With RPBE//r2SCAN+rVV10, we obtain for the etch step *TiCl + HCl(g) → *TiCl-Cl + H (on 1 O) (HCl splitting its H-Cl bond; once the site has reacted with 1 HCl) on clean TiO<sub>2</sub>-terminated (001) surface of tetragonal SrTiO<sub>3</sub> (1.21 nm² surface cell) (remark: not checked against measurements; a higher saddle may lie on the way; other bonds change too; the product isn't quite the equation's; the saddle covers only a later part of the step; the saddle covers only part of the step; the saddle may be that of another motion) an activation barrier in the reverse direction of 1.02 eV. Calculations on the Al(CH<sub>3</sub>)<sub>3</sub> + CH<sub>3</sub>SH → Al(CH<sub>3</sub>S)(CH<sub>3</sub>)<sub>2</sub> + CH<sub>4</sub> TS (protolysis, gas phase) (along the singlet reaction coordinate) with ωB97X-D3(BJ) yield an interatomic distance R(H-C) of the incipient bond of 1.55 Å and a Mayer's bond order for the nascent hydrogen-carbon bond of 0.28. Calculations on one impact of a neutral 50 eV Ar atom on β-Si3N4(0001) with 6.0 F and 6.0 NH per nm² (incident along the normal, on a line that passes 0.15 Å from H 0.7 Å above the top and 0.52 Å from N 0.2 Å below the top, slab at 0 K, at the moment of the greatest force on the projectile) with r2SCAN+rVV10 on r2SCAN geometries (remark: not checked against measurements; one trajectory, not a mean) yield a PE vs. resting slab + distant projectile of 11.64 eV. Calculations on B on Ga's site next to O on As's site in zinc-blende GaAs (space group F-43m) (charge -1, Cs symmetry, atom: the defect's B, with 1 O and 2 As as neighbours) with r2SCAN yield a largest eigenvalue of the on-site force-constant matrix (all other atoms held fixed) of 44.7 eV/Å², a self-force constant along the middle principal axis with the rest of the lattice frozen of 11.1 eV/Å² and a self-force constant along the softest principal axis with the rest of the lattice frozen of 5.71 eV/Å². Calculations on a Zn atom (bonded to 4 O; 2.64 Å from the defect) at interstitial H (charge +1; as a hydroxyl; nearest metals Ga at 2.3 Å, Ga at 2.4 Å, Ga at 2.6 Å, Zn at 2.6 Å and Ga at 3.1 Å) in a-GaZnO (Ga:Zn = 5:1) with HSE06 on r2SCAN geometries (remark: such values missed their lab check; a learned potential made the glass) yield a zinc-67 quadrupolar coupling C_Q of -27.9 MHz. Calculations on the gas-phase abstraction Rh(cod)Cp + Br → Rh(cyclo[CH2CH2CHCHCH2CHCHCH])Cp + HBr (cod: 1,5-cyclooctadiene) with ωB97X-D3(BJ) yield an entropy of reaction at 298 K and 1 bar of 34.5 J/(mol K) and a zero-point energy difference (products minus reactants) of -21.4 kJ mol⁻¹. Calculations on the band of the Si-O stretch of OH bonded to Si (2 modes per cell) at the reacting site before the step Mg-O-H* + Hf(NMe2)4 → Mg-O-Hf(NMe2)3* + HNMe2 (earlier: MgCp2 binds at O-H and loses Cp as CpH, then H2O replaces the grafted group's Cp with OH, releasing CpH) on (101)-oriented alpha-cristobalite SiO<sub>2</sub> with 4.9 Q3 Si-OH surface sites per nm² (cell area 1.6 nm²) with r2SCAN+rVV10 (remark: not checked against measurements; other bonds also changed, which the equation doesn't show) yield an IR intensity per cell with the field normal to the surface of 170 km/mol. With RPBE//r2SCAN+rVV10, we obtain for Cl-substituted H/4H-SiC(000-1) (one H atop each outermost C, 12.2 H per nm² replaced) (0.98 nm² surface cell) (remark: a rebuilt layer, which a real surface needn't reach; on the hexagonally stacked one of this polytype's two terraces; r2SCAN+rVV10 missed its lab check on level shifts) a vacuum level offset between the modified and unmodified surfaces (modified minus unmodified), referenced to the bulk-like region of the slab of 2.65 eV. Calculations on the surface formed by adsorbing 14.2 S per nm² on clean NiSi(010) (Miller indices in the Pnma cell whose shortest axis is b) (1.13 nm² surface cell) with r2SCAN+rVV10 (remark: a rebuilt layer, which a real surface needn't reach; the starting surface has a lower form) yield a q_S from Bader charge analysis, averaged over added S with 2 Si in the first coordination shell of -1.35 e and a mean S-Si bond length for added sulfur bonded to 2 Si of 2.135 Å. Calculations on gaseous Co(PF3)3 (name: tris(trifluorophosphine)cobalt) with G0W0@ωB97X-D3(BJ)//ωB97X-D3(BJ) (remark: not checked against measurements) yield an IE of occupied level 19, numbered from the top with degenerate levels merged of 22.7 eV, an IE of occupied level 20, numbered from the top with degenerate levels merged of 38.4 eV and an IE of occupied level 21, numbered from the top with degenerate levels merged of 39.9 eV. With ωB97X-D3(BJ), we obtain for the gas-phase protolysis NiCp(NO) + HI → NiI(NO) + CpH a H–I interatomic distance for the bond undergoing reaction in the second reactant of 1.61 Å and a second-reactant Mayer bond order for the H–I bond that undergoes reaction of 0.99. Calculations on N(CH<sub>3</sub>)<sub>2</sub>_ads → CH<sub>3</sub>NCH<sub>2</sub>_ads + H_ads on aluminum-terminated NiAl(100) with harmonic transition-state theory on optB88-vdW//rev-vdW-DF2 (remark: the same calculation in rev-vdW-DF2 missed its lab check on barriers; the barrier may be too low, as DFT didn't follow the whole path) yield a log10 k<sub>f</sub>(200 °C) in s⁻¹ of 5.8, a log10 k<sub>f</sub>(300 °C) in s⁻¹ of 7.1, a log10 k<sub>f</sub>(400 °C) in s⁻¹ of 8.1 and a common logarithm of the rate constant of the back reaction in s⁻¹ per site, at 300 °C and unit coverages of 1.2. Calculations on the reaction Ta(N(CH3)2)2* → Ta(N(CH3)2)* + N(CH3)2* on Al-terminated Al3Ta(110) precovered with 17.2 Al per nm² (surface cell area 1.4 nm²) with r2SCAN+rVV10//rev-vdW-DF2 (remark: this method puts whole depositions too far uphill; the surface itself rearranges; an adsorbed state may be short-lived) yield an energy of reaction with all species adsorbed separately of -0.22 eV. With r2SCAN, we obtain for scandium diffusion by exchange with a vacancy in Ta<sub>2</sub>AlC (space group No. 194) (begun from Sc on an Al site and an Al vacancy, lowest pair configuration with Sc relocated to an Ta site) (remark: not checked against measurements; activation energies built on it missed their lab check) a barrier to migration parallel to the (001) plane of 1.25 eV and a highest transition-state energy among the impurity hops, referenced to the ground-state impurity–vacancy complex of 1.25 eV. Calculations on an O atom (bonded to 2 Ga and 1 Zn; 3.39 Å from the defect) at interstitial H (charge +1; as a hydroxyl; nearest metals Ga at 2.5 Å, Zn at 2.6 Å, In at 3.0 Å, Zn at 3.0 Å and Zn at 3.1 Å) in amorphous In-Ga-Zn oxide (In:Ga:Zn = 1:3:6) with HSE06 on r2SCAN geometries (remark: such values missed their lab check; a learned potential made the glass) yield an oxygen-17 quadrupolar coupling C_Q of 5.57 MHz. With LDA, we obtain for planar-constrained hexagonal h-Zn<sub>0.67</sub>Mg<sub>0.33</sub>O doped with La on 8.33% of cation sites and charge-balanced by 4.17% cation vacancies (zero external stress, random alloy modelled by one Zn<sub>26</sub>Mg<sub>16</sub>La<sub>4</sub>O<sub>48</sub> SQS) (remark: not checked against measurements) an energy relative to the wurtzite-type (B4) structure of 73.3 meV per formula unit. With rev-vdW-DF2, we obtain for free-standing 2H-MoS<sub>2</sub> monolayer with an adsorbed Nb atom (remark: the same atoms are lower as another defect; not checked against measurements) an E<sub>form</sub> (neutral, bcc Nb reference) of 4.36 eV. Calculations on an O atom (bonded to 3 Al at 1.81 to 1.88 Å; 1.8 Å from the defect's centre; 3.6 Å into the amorphous Al2O3 from the interface) at an O vacancy (charge +2; 5.2 Å into the amorphous Al2O3 from the interface) in a stack of a-Al<sub>2</sub>O<sub>3</sub> on a-SiO<sub>2</sub> with PBEsol ΔSCF on HSE06 geometries (remark: atoms' shifts narrowly missed their lab check; one small model of the interface; includes a wider rearrangement of the stack) yield a ΔE<sub>B</sub>(O 1s) referenced to the average line position inside the a-Al<sub>2</sub>O<sub>3</sub> layer without the defect of 1.43 eV, an initial-state component of the O 1s binding-energy shift, referenced to the average peak position inside the pristine a-Al<sub>2</sub>O<sub>3</sub> of 1.53 eV and a final-state shift ΔE<sub>FS</sub>(O 1s) vs. the mean line inside a-Al<sub>2</sub>O<sub>3</sub> without the defect of -0.10 eV. Calculations on gaseous SiMe3(NEtMe) (name: (ethylmethylamino)trimethylsilane) with binary-encounter-Bethe (BEB) theory on G0W0 levels//ωB97X-D3(BJ) (remark: not checked against measurements) yield an electron energy at which the ionization cross section peaks of 71 eV. With rev-vdW-DF2//r2SCAN+rVV10, we obtain for the etch step *NH2 + *NH → *N + NH3(g) (NH3 forming from NH2 and a neighbouring NH; once the site has reacted with 3 HCl) on pristine ZrN(100) surface (1.36 nm² surface cell) (remark: not checked against measurements; a higher saddle may lie on the way; its electronic state is in doubt; the initial surface may have a lower form; the saddle covers only a later part of the step; the saddle covers only part of the step) a reverse activation barrier relative to the adsorbed products of 1.22 eV. Calculations on an O atom (bonded to 1 Ga and 3 Zn; 2.77 Å from the defect) at interstitial H (charge +1; as a hydroxyl; nearest metals Zn at 2.3 Å, Zn at 2.3 Å, Zn at 2.4 Å, Zn at 2.6 Å and Zn at 2.9 Å) in amorphous Ga-Zn oxide (Ga:Zn = 1:5) with HSE06 on r2SCAN geometries (remark: such values missed their lab check; a learned potential made the glass) yield an oxygen-17 quadrupolar coupling C_Q of -3.36 MHz. With HISS, we obtain for the N<sub>O</sub> defect in rhombohedral perovskite LaAlO<sub>3</sub> (net spin moment: 1 μB for charge 0, 0 μB for charge -1) (remark: such values missed their lab check) a relaxation energy in charge state 0, from the equilibrium geometry of charge state -1 of 1.12 eV, a Huang-Rhys parameter for charge state 0, from the relaxed geometry of charge state -1 of 30, an effective mode energy in charge state 0, one-dimensional 0/-1 configuration coordinate of 31 meV, a relaxation energy in charge state -1, from the equilibrium geometry of charge state 0 of 1.17 eV, a Huang-Rhys parameter for charge state -1, from the relaxed geometry of charge state 0 of 31 and an effective mode energy in charge state -1, one-dimensional 0/-1 configuration coordinate of 32 meV. Calculations on Fe substituting for Pd in freestanding pentagonal-structured monolayer PdSe<sub>2</sub> with r2SCAN+rVV10 yield a most stable charge state for E<sub>F</sub> at midgap of 0.00 e. Calculations on Si at the coherent interface of Ir(111) with Ru(0001) (one solute atom per 0.77 nm², matched at 1:1 surface cells, rotated by 0°, Ru strained by 0.5% and 0.5%) with PBEsol (remark: the same calculation in r2SCAN missed its lab check; an idealized interface, with no sites tried inside the Ru; the conductor would break within itself first) yield a solute-induced change in the work of separation per solute atom in the Rice-Wang model, solute on the Ir side after fracture (negative = embrittling) of -0.83 eV.